First-principles data

compound, space group, system, theory, remark, result
"SiHI₂* → SiI₂* + H* step on the Si-terminated RhSi(011) slab (MnP prototype, axes b < a < c)", -, -, harmonic transition-state theory on optB88-vdW//rev-vdW-DF2, the same calculation in rev-vdW-DF2 missed its lab check on barriers, "base-10 logarithm of the forward reaction rate constant in s⁻¹ at 200 °C 9.9; base-10 logarithm of the forward reaction rate constant in s⁻¹ at 300 °C 10.5; base-10 logarithm of the forward reaction rate constant in s⁻¹ at 400 °C 11.0; log₁₀(k_−1/s⁻¹), reverse step, per site with θ = 1 for each reacting adsorbate, T = 300 °C 8.3"
gaseous Rh(SiH3)(CO)4, -, name: tetracarbonyl(silyl)rhodium, r²SCAN-D4//ωB97X-D3(BJ), not checked against measurements, IP_vert 9.03 eV; AIE 8.17 eV; adiabatic electron affinity (AEA) 1.27 eV; first VDE of the corresponding monoanion 2.10 eV
low-cristobalite SiO₂ (101) facet terminated by single silanols at 4.9/nm², -, "surface O atom (bonded to Si; accepting an H bond from N, accepting an H bond from O; 0.4 Å below the adsorbate-free surface's top heavy atom) beside reacted Sn(iPr)(NMe2)3 (turned into C9H27N3Sn (with H2 from the slab, on O)), adsorbed at an areal density of 0.61/nm²", r²SCAN ΔSCF on r²SCAN+rVV10 geometries, "its lab check passed, but had no case like this; other products may be lower", "O 1s core-level binding energy (CLBE, from the surface's pre-adsorption vacuum level, aligned to one measured peak) 535.25 eV; O 1s binding energy shift relative to the substrate peak -2.72 eV; ΔBE_initial(O 1s) vs. substrate peak -2.04 eV; final-state relaxation term in BE(O 1s) − BE(substrate O 1s) -0.68 eV"
ordered Sc₀.₁₂₅Al₀.₈₇₅N, Cm, "zirconium-for-scandium substitution (Zr_Sc), ordered phase of the alloy", r²SCAN with HSE06 band edges, a further charge may be stable; this method missed its lab check, highest stable charge q 1 e; lowest stable charge state 0.00 e
proton dissociation step [Ti(H₃SiO₄)(OH)(H₂O)₄]^2+ <=> [Ti(H₃SiO₄)(OH)₂(H₂O)₃]^+ + H^+ in water, -, "ligand, in any protonation state: silicate", PBE0-D3(BJ)/SMD//B3LYP-D4 with 12 explicit outer waters, the same calculation in ωB97M-V/SMD missed its lab check; the method's mean absolute error on like measurements is 2.2 log units, ionisation constant pKa at 25 °C 1.4
gallium nitride, -, "migration of the zinc interstitial, path: the lowest for long-range travel within one plane, charge +2", HSE, not checked against measurements, migration barrier 1.14 eV
"tBuOH adsorbed on Ru(0001), with a full layer of H in fcc hollows", -, associative (non-dissociative) adsorption at 0.99 nm⁻², r²SCAN+rVV10, -, "Q_Bader(adsorbate), net 0.00 e; adsorption-induced work function change -0.57 eV"
gaseous HfF(NH2), -, name: amidofluorohafnium, ωB97M-V//ωB97X-D3(BJ), the spin-orbit correction may lower a closed shell slightly too much, Hf 6s contribution to the orbital from which the electron is removed in vertical ionisation 68 %; Hf 5d contribution to the orbital from which the electron is removed in vertical ionisation 24 %; fraction of the vertically ionized orbital outside the occupied free-atom shells 6 %; hole-orbital RMS radius (vertical ionisation) 1.8 Å
ZrRu₃C (zirconium ruthenium carbide), Pm3̄m, r2SCAN-relaxed structure, HSE, -, ρ₀λ product (constant mean free path approximation) 19.5 ×10⁻¹⁶ Ω m²
gas-phase reaction Al(CH3CH(CH2)CH3)F2 → Al(CH3CH(CH2)CH3)F + F, -, -, ωB97M(2)//PBE0-D3(BJ), not checked against measurements, reaction enthalpy at 298 K 656.4 kJ mol⁻¹
wurtzite ZnO with 16.7% Li and 16.7% Y on the cation sublattice, -, "stress-free, Zn₃₂Li₈Y₈O₄₈ SQS supercell, one configuration, monodomain", GGA-PBEsol, the same calculation in r2SCAN+rVV10 missed its lab check, "piezoelectric charge constant d33 20.9 pm/V; piezoelectric charge constant d31 -9.2 pm/V; piezoelectric charge constant d15 -11.3 pm/V; d33,f piezo coefficient of a clamped thin film (c-axis direction) 10.72 pm/V"
TaN, P-6m2, "WC-type structure, under a constant hydrostatic pressure of 4 GPa, in tension along [0001], other stresses relaxed, stress and strain counted from the hydrostatic state", r²SCAN, not checked against measurements; approximate; only a few wavevectors were tested, σ_true at first loss of stability (by phonon softening) 92.9 GPa; tensile ε_eng at instability onset 15.6 %
La₃Ni₄Si₄ (lanthanum nickel silicide), Immm, r2SCAN-optimized geometry with lattice parameters a < b < c, HSE, -, "ρλ along the a axis at constant λ 12.9 ×10⁻¹⁶ Ω m²; b-axis ρ₀λ figure of merit in the constant-mean-free-path approximation 14.7 ×10⁻¹⁶ Ω m²; ρ₀λ product along c (constant mean free path approximation) 27.9 ×10⁻¹⁶ Ω m²; ρλ product (constant mean free path, from the direction-averaged conductivity) 16.5 ×10⁻¹⁶ Ω m²"
ferroelectric orthorhombic hafnium oxide, -, tantalum interstitial (Taᵢ), r²SCAN, the spin is unsure; a lower state may be missing, "Ta site-projected magnetic moment inside the PAW augmentation sphere, defect charge +4 0.46 μB; Ta site-projected magnetic moment inside the PAW augmentation sphere, defect charge +3 0.96 μB; Ta site-projected magnetic moment inside the PAW augmentation sphere, defect charge +2 0.48 μB"
SiHCl3 adsorbed on bare W(110), -, "coverage 0.88 per nm², reacted: split into SiHCl2 (on W) and Cl (on W), 1 Si-Cl bond opened", vdW-DF2, the same calculation in r2SCAN+rVV10 missed its lab check; other products may be lower, "ΔE_ads, reactive, from the gas phase (exothermic < 0) -2.16 eV"
hydroxylated m-ZrO₂(1̄11) with 4.5 × 10¹⁴ bridging OH/cm², -, "tricarbonyl(trimethylenemethane)ruthenium adsorbed on a full inhibitor layer of 3-hexyne (bound by hexyne + H* → C6H11*; 3.0 per nm²), less one molecule per cell,, at a gas pressure of 10 Pa, in a 1.33 nm² simulation cell", transition-state theory on rev-vdW-DF2//r²SCAN+rVV10, not checked against measurements; the reference layer relaxed to a lower form; with estimated vibrations, "log10 of the fractional coverage of physisorbed or chemisorbed intact molecules in equilibrium with the gas at 250 °C, not counting reactions -10.9"
tausonite (strontium titanate), -, hafnium-for-titanium substitution (Hf_Ti), r²SCAN, -, Bader charge of the Hf atom in charge state 0 2.65 e
a-Al₂O₃ (7.2 OH/nm²), -, "surface Al atom (bonded to 4 O, and to C of the adsorbate; 1.4 Å below the adsorbate-free surface's top heavy atom) beside reacted C2H2 (turned into C2H3O (with OH from the slab, on Al)), adsorbed at an areal density of 0.90/nm²", r²SCAN on r²SCAN+rVV10 geometries, "one small patch, and a learned potential made the glass; the surface is metastable, as it has a lower form; other products may be lower", ground-state QTAIM charge of Al 2.45 e; Bader charge of Al with the core hole (hole charge included) 2.77 e
gas-phase ion-pair formation e⁻ + GaH(NMe2) → Ga(NMe2)⁺ + H⁻ + e⁻, -, -, B2GP-PLYP-D3(BJ)//ωB97X-D3(BJ), not checked against measurements, thermochemical threshold at 0 K 8.17 eV
zirconium disilicide, Cmcm, "cobalt-for-silicon substitution (Co_Si), 4c silicon site, first neighbor another silicon atom 2.60 Å away", r²SCAN + defect scattering theory, not checked against measurements; it's magnetic in only some functionals, "Δρ0,avg/c in the dilute limit 31.8 μΩ cm per at.%; Δρ0,a/c in the dilute limit 17.3 μΩ cm per at.%; specific residual resistivity along the b axis (dilute limit) 64.5 μΩ cm per at.%; Δρ0,c per at.% in the dilute limit 13.5 μΩ cm per at.%"
β-gallium oxide, -, "vacancy–germanium complex (Va_Ga–Ge_Ga), q = -2, 4-fold coordinated Ga site, host Ga–O bond lengths 1.84–1.87 Å", r²SCAN, such values missed their lab check, "mean O 1s BE shift vs. defect-free bulk in the initial-state approximation (4 atoms 1.9 Å from the defect centre, lower-valued of 2 groups at this distance) -0.92 eV; initial-state O 1s core-level binding energy shift relative to the pristine crystal, averaged over 2 atoms at 1.9 Å from the defect center (higher value of 2 inequivalent site types at that distance) -0.85 eV; ΔEB(O 1s) relative to the perfect crystal (initial state, mean of 2 atoms 3.8 Å from the defect centre) -2.02 eV"
HfSi2, Cmcm, Si vacancy, r²SCAN, not checked against measurements, "migration volume along a 2.0 Å3; effective attempt frequency ν* from the Vineyard formula, a direction 43 THz; magnitude of the unstable-mode frequency at the saddle point along the a direction 4.1 THz"
the gas-phase reaction As(NiPr2)3 → As(NHiPr)(NiPr2)2 + propene, -, -, transition-state theory on ωB97M-V//PBE0-D3(BJ), not checked against measurements, "common logarithm of the unimolecular rate coefficient in the high-pressure limit (s⁻¹), 200 °C -16.0; common logarithm of the unimolecular rate coefficient in the high-pressure limit (s⁻¹), 300 °C -10.8; common logarithm of the unimolecular rate coefficient in the high-pressure limit (s⁻¹), 400 °C -7.1"
clean Rh(111) surface, -, "Br atom (bonded to 3 Rh of the surface) of reacted HBr (split into Br (on Rh) and H (on Rh)), adsorbed at an areal density of 1.01/nm²", RPBE ΔSCF on r²SCAN+rVV10 geometries, other products may be lower, Br 3d5/2 core-level binding energy relative to EF (calibrated against one experimental peak) 69.20 eV